When interstitial Ni in monoclinic ZrO₂ (#14) (charge state +2, free-carrier scattering neglected, defect concentration 1 × 10²⁰ cm⁻³, directionally averaged) is calculated with HSE06 (partly with r2SCAN force constants) + T-matrix and Boltzmann transport (remark: the same calculation in r2SCAN missed its lab check on dopants that give free carriers; the defect's scattering is probably a little low; the host's anharmonic force constants fit less well than usual), the lattice thermal conductivity at 300 K (free paths limited by boundaries to 20 nm) is 4.62 W/(m K), the lattice thermal conductivity at 300 K (free paths limited by boundaries to 100 nm) is 6.64 W/(m K) and the lattice thermal conductivity at 300 K (free paths limited by boundaries to 1000 nm) is 8.66 W/(m K).
When In-site B in bixbyite In₂O₃ (In site with C2 point symmetry, q = +3, N_unpaired = 1, off-site B, no scattering by free carriers) is calculated with PBEsol (partly with r2SCAN force constants) + T-matrix and Boltzmann transport (remark: the same calculation in r2SCAN missed its lab check on dopants that give free carriers; the defect's scattering is probably a little low; leaves out scattering by the defect's spin or reorientation; rough, as an atom is too loosely held to be harmonic), the lattice thermal conductivity at 300 K (1e17 defects/cm³) is 12.8 W/(m K), the lattice thermal conductivity at 300 K (1e18 defects/cm³) is 12.7 W/(m K), the lattice thermal conductivity at 300 K (1e19 defects/cm³) is 11.9 W/(m K) and the lattice thermal conductivity at 300 K (1e20 defects/cm³) is 8.59 W/(m K).
When interstitial Cl in 4H-SiC (4H host, 1×10²⁰ defects per cm³ in charge state +1, scattering by free electrons and holes omitted) is calculated with PBEsol (partly with r2SCAN force constants) + T-matrix and Boltzmann transport (remark: the same calculation in r2SCAN missed its lab check on dopants that give free carriers; the defect's scattering is probably a little low), the lattice thermal conductivity at 300 K (perpendicular to c) is 205 W/(m K) and the lattice thermal conductivity at 300 K (along c) is 184 W/(m K).
We ran PBEsol (partly with r2SCAN force constants) + T-matrix and Boltzmann transport on interstitial Zn in monoclinic Ga₂O₃ (+2 charge state, excluding phonon scattering by free carriers, isotropic average) (remark: the same calculation in r2SCAN missed its lab check on dopants that give free carriers; the defect's scattering is probably a little low) and found that its lattice thermal conductivity at 300 K (1e17 defects/cm³) is 17.0 W/(m K), its lattice thermal conductivity at 300 K (1e18 defects/cm³) is 16.9 W/(m K), its lattice thermal conductivity at 300 K (1e19 defects/cm³) is 16.1 W/(m K), its lattice thermal conductivity at 300 K (1e20 defects/cm³) is 12.3 W/(m K) and its lattice thermal conductivity at 300 K (1e21 defects/cm³) is 6.26 W/(m K).
We ran PBEsol (partly with r2SCAN force constants) + T-matrix and Boltzmann transport on Al-site Ti in AlN (defect conc. 1E20/cm3, q = -1, 2 unpaired e⁻, directional avg., excl. free-carrier scattering) (remark: the same calculation in r2SCAN missed its lab check on dopants that give free carriers; the defect's scattering is probably a little low; leaves out scattering by the defect's spin or reorientation) and found that its lattice thermal conductivity at 300 K (with only the defect's force-constant change) is 169 W/(m K).
When Al-site Bi in α-Al₂O₃ (#167) (charge state +2, free-carrier scattering neglected, defect concentration 1 × 10²⁰ cm⁻³, directionally averaged) is calculated with HSE06 (partly with r2SCAN force constants) + T-matrix and Boltzmann transport (remark: the same calculation in r2SCAN missed its lab check on dopants that give free carriers; the defect's scattering is probably a little low; may not be converged in the phonon mesh), the lattice thermal conductivity at 300 K (with only the defect's force-constant change) is 32.0 W/(m K).
We ran PBEsol (partly with r2SCAN force constants) + T-matrix and Boltzmann transport on O-site As in monoclinic HfO₂ (#14) (3-fold O site, q = +1, relaxed to an off-site As_i–V_O-like geometry, no phonon–carrier scattering, isotropic average) (remark: the same calculation in r2SCAN missed its lab check on dopants that give free carriers; the defect's scattering is probably a little low; the host's anharmonic force constants fit less well than usual) and found that its lattice thermal conductivity at 300 K (1e17 defects/cm³) is 13.1 W/(m K), its lattice thermal conductivity at 300 K (1e18 defects/cm³) is 13.0 W/(m K), its lattice thermal conductivity at 300 K (1e19 defects/cm³) is 12.3 W/(m K), its lattice thermal conductivity at 300 K (1e20 defects/cm³) is 9.02 W/(m K) and its lattice thermal conductivity at 300 K (1e21 defects/cm³) is 4.18 W/(m K).
We ran HSE06 (partly with r2SCAN force constants) + T-matrix and Boltzmann transport on As on Si's site in beta-Si3N4 (P63/m) (charge -3, As relaxed off the site, like an interstitial beside a vacancy, no free-carrier scattering, averaged over directions) (remark: the same calculation in r2SCAN missed its lab check on dopants that give free carriers; the defect's scattering is probably a little low; this method makes the pure crystal's conductivity far too high) and found that its lattice thermal conductivity at 300 K (1e17 defects/cm³) is 203 W/(m K), its lattice thermal conductivity at 300 K (1e18 defects/cm³) is 194 W/(m K), its lattice thermal conductivity at 300 K (1e19 defects/cm³) is 144 W/(m K) and its lattice thermal conductivity at 300 K (1e20 defects/cm³) is 61.1 W/(m K).
We ran PBEsol (partly with r2SCAN force constants) + T-matrix and Boltzmann transport on Zn-site Cr in ZnO (orientation-averaged, defect charge +2, spin moment 2 μB, neglecting scattering by free electrons and holes) (remark: the same calculation in r2SCAN missed its lab check on dopants that give free carriers; the defect's scattering is probably a little low; leaves out scattering by the defect's spin or reorientation) and found that its lattice thermal conductivity at 300 K (1e17 defects/cm³) is 46.4 W/(m K), its lattice thermal conductivity at 300 K (1e18 defects/cm³) is 46.2 W/(m K), its lattice thermal conductivity at 300 K (1e19 defects/cm³) is 44.7 W/(m K), its lattice thermal conductivity at 300 K (1e20 defects/cm³) is 35.5 W/(m K) and its lattice thermal conductivity at 300 K (1e21 defects/cm³) is 17.4 W/(m K).
When interstitial H in zinc-blende AlP (#216) (charge -1, defect conc. 1E20 cm-3, w/o free-carrier scattering) is calculated with r2SCAN + T-matrix and Boltzmann transport (remark: this method missed its lab check on dopants that give free carriers; the defect's scattering is probably a little low), the lattice thermal conductivity at 300 K (with only the defect's force-constant change, as if it had no mass) is 48.7 W/(m K).
We ran HSE06 (partly with r2SCAN force constants) + T-matrix and Boltzmann transport on In on Zn's site in ZnTe (F-43m) (charge +1, no free-carrier scattering, 1e20 defects/cm³) (remark: the same calculation in r2SCAN missed its lab check on dopants that give free carriers; the defect's scattering is probably a little low; the change in the bonds probably reaches beyond the atoms calculated) and found that its lattice thermal conductivity at 300 K (free paths limited by boundaries to 20 nm) is 2.74 W/(m K), its lattice thermal conductivity at 300 K (free paths limited by boundaries to 100 nm) is 5.76 W/(m K) and its lattice thermal conductivity at 300 K (free paths limited by boundaries to 1000 nm) is 11.3 W/(m K).
When B-site Zr in cubic BN (#216) (uncharged, spin moment 1 μB per defect, 1e20 defects per cm³) is calculated with HSE06 (partly with r2SCAN force constants) + T-matrix and Boltzmann transport (remark: the same calculation in r2SCAN missed its lab check; leaves out scattering by the defect's spin or reorientation; from a small supercell, whose images affect the defect strongly; the force constants are rough), the lattice thermal conductivity at 300 K (with only the defect's mass change) is 362 W/(m K) and the lattice thermal conductivity at 300 K (with only the defect's force-constant change) is 301 W/(m K).
When Ga-site Pb in GaN (charge -1, defect conc. 1E20 cm-3, w/o free-carrier scattering) is calculated with r2SCAN + T-matrix and Boltzmann transport (remark: this method missed its lab check on dopants that give free carriers; the defect's scattering is probably a little low), the lattice thermal conductivity at 300 K (perpendicular to c) is 75.6 W/(m K) and the lattice thermal conductivity at 300 K (along c) is 73.7 W/(m K).
We ran r2SCAN + T-matrix and Boltzmann transport on Se-site Sb in ZnSe (charge -1, defect conc. 1E20 cm-3, w/o free-carrier scattering) (remark: this method missed its lab check on dopants that give free carriers; the defect's scattering is probably a little low; the change in the bonds probably reaches beyond the atoms calculated) and found that its lattice thermal conductivity at 300 K (with only the defect's force-constant change) is 16.5 W/(m K).
We ran PBEsol (partly with r2SCAN force constants) + T-matrix and Boltzmann transport on interstitial Pd in Si (neutral defects at 1e20 cm⁻³) (remark: the same calculation in r2SCAN missed its lab check; rough, as an atom is too loosely held to be harmonic) and found that its lattice thermal conductivity at 300 K (with only the defect's force-constant change, as if it had no mass) is 68.8 W/(m K).
We ran r2SCAN + T-matrix and Boltzmann transport on In-site Hf in InN (+1 charge state, excluding phonon scattering by free carriers, isotropic average) (remark: this method missed its lab check on dopants that give free carriers; the defect's scattering is probably a little low) and found that its lattice thermal conductivity at 300 K (1e17 defects/cm³) is 118 W/(m K), its lattice thermal conductivity at 300 K (1e18 defects/cm³) is 117 W/(m K), its lattice thermal conductivity at 300 K (1e19 defects/cm³) is 114 W/(m K), its lattice thermal conductivity at 300 K (1e20 defects/cm³) is 93.4 W/(m K) and its lattice thermal conductivity at 300 K (1e21 defects/cm³) is 43.1 W/(m K).
We ran PBEsol (partly with r2SCAN force constants) + T-matrix and Boltzmann transport on Sb on Zn's site in ZnInGaO4 (R3m) (ordered model, charge +2, 1 unpaired electron, no free-carrier scattering, 1e20 defects/cm³, averaged over directions) (remark: the same calculation in r2SCAN missed its lab check on dopants that give free carriers; the defect's scattering is probably a little low; leaves out scattering by the defect's spin or reorientation; the real, disordered material conducts heat much less well) and found that its lattice thermal conductivity at 300 K (with only the defect's force-constant change) is 16.5 W/(m K).
When O-site S in rutile SnO₂ (neutral charge state, isotropic average) is calculated with PBEsol (partly with r2SCAN force constants) + T-matrix and Boltzmann transport (remark: the same calculation in r2SCAN missed its lab check), the lattice thermal conductivity at 300 K (1e17 defects/cm³) is 38.4 W/(m K), the lattice thermal conductivity at 300 K (1e18 defects/cm³) is 38.2 W/(m K), the lattice thermal conductivity at 300 K (1e19 defects/cm³) is 37.1 W/(m K), the lattice thermal conductivity at 300 K (1e20 defects/cm³) is 29.7 W/(m K) and the lattice thermal conductivity at 300 K (1e21 defects/cm³) is 15.3 W/(m K).
We ran r2SCAN + T-matrix and Boltzmann transport on Fe on a lattice site in diamond (C) (net charge +1, 1 unpaired e⁻, 1E20 defects/cc, free-carrier scattering omitted) (remark: this method missed its lab check on dopants that give free carriers; leaves out scattering by the defect's spin or reorientation) and found that its lattice thermal conductivity at 300 K (free paths limited by boundaries to 20 nm) is 63.6 W/(m K), its lattice thermal conductivity at 300 K (free paths limited by boundaries to 100 nm) is 174 W/(m K) and its lattice thermal conductivity at 300 K (free paths limited by boundaries to 1000 nm) is 339 W/(m K).
We ran r2SCAN + T-matrix and Boltzmann transport on S on Ge's site in zinc-blende GeSi (F-43m) (ordered model, neutral, 1e20 defects/cm³) (remark: this method missed its lab check; rough, as its electronic state depends on the k-points; the real, disordered material conducts heat much less well; rough, as a distortion around the defect is nearly unstable; sensitive to a small gap between the defect's levels) and found that its lattice thermal conductivity at 300 K (with only the defect's mass change) is 96.1 W/(m K) and its lattice thermal conductivity at 300 K (with only the defect's force-constant change) is 22.4 W/(m K).
We ran HSE06 (partly with r2SCAN force constants) + T-matrix and Boltzmann transport on Ir on a lattice site in Ge (charge -1, defect conc. 1E20 cm-3, w/o free-carrier scattering) (remark: the same calculation in r2SCAN missed its lab check on dopants that give free carriers; rough, as its electronic state depends on the k-points; rough, as an atom is too loosely held to be harmonic; the force constants are rough) and found that its lattice thermal conductivity at 300 K (free paths limited by boundaries to 20 nm) is 6.32 W/(m K), its lattice thermal conductivity at 300 K (free paths limited by boundaries to 100 nm) is 11.0 W/(m K) and its lattice thermal conductivity at 300 K (free paths limited by boundaries to 1000 nm) is 14.6 W/(m K).
When In-site Cr in InP (neutral defect with 3 unpaired electrons, concentration 1 × 10²⁰ cm⁻³) is calculated with HSE06 (partly with r2SCAN force constants) + T-matrix and Boltzmann transport (remark: the same calculation in r2SCAN missed its lab check; leaves out scattering by the defect's spin or reorientation; rough, as its electronic state depends on the k-points; rough, as an atom is too loosely held to be harmonic), the lattice thermal conductivity at 300 K (free paths limited by boundaries to 20 nm) is 3.52 W/(m K), the lattice thermal conductivity at 300 K (free paths limited by boundaries to 100 nm) is 6.56 W/(m K) and the lattice thermal conductivity at 300 K (free paths limited by boundaries to 1000 nm) is 9.05 W/(m K).
We ran r2SCAN + T-matrix and Boltzmann transport on B-site W in zinc-blende BP (uncharged, spin moment 1 μB per defect, 1e20 defects per cm³) (remark: this method missed its lab check; leaves out scattering by the defect's spin or reorientation; rough, as its electronic state depends on the k-points; the force constants are rough; sensitive to a small gap between the defect's levels) and found that its lattice thermal conductivity at 300 K (free paths limited by boundaries to 20 nm) is 24.7 W/(m K), its lattice thermal conductivity at 300 K (free paths limited by boundaries to 100 nm) is 49.6 W/(m K) and its lattice thermal conductivity at 300 K (free paths limited by boundaries to 1000 nm) is 71.5 W/(m K).
We ran r2SCAN + T-matrix and Boltzmann transport on Sb-site N in GaSb (neutral defects at 1e20 cm⁻³) (remark: this method missed its lab check) and found that its lattice thermal conductivity at 300 K (with only the defect's mass change) is 26.7 W/(m K) and its lattice thermal conductivity at 300 K (with only the defect's force-constant change) is 25.0 W/(m K).
We ran PBEsol (partly with r2SCAN force constants) + T-matrix and Boltzmann transport on Ga-site Ta in GaAs (defects of charge +2, ignoring scattering from mobile carriers) (remark: the same calculation in r2SCAN missed its lab check on dopants that give free carriers; the defect's scattering is probably a little low; from a small supercell, whose images affect the defect strongly) and found that its lattice thermal conductivity at 300 K (1e17 defects/cm³) is 35.8 W/(m K), its lattice thermal conductivity at 300 K (1e18 defects/cm³) is 35.1 W/(m K), its lattice thermal conductivity at 300 K (1e19 defects/cm³) is 29.9 W/(m K), its lattice thermal conductivity at 300 K (1e20 defects/cm³) is 17.1 W/(m K) and its lattice thermal conductivity at 300 K (1e21 defects/cm³) is 6.53 W/(m K).